Calculated properties

Q: What does r²SCAN give for monolayer AgScP2S6 with a CuInP2S6-type structure (P↑, relaxed from a polar initial configuration) (remark: the same calculation in r2SCAN+rVV10 missed its lab check; it has no polar well)?
A: The height of the mobile cation above the layer's middle is -0.001 Å.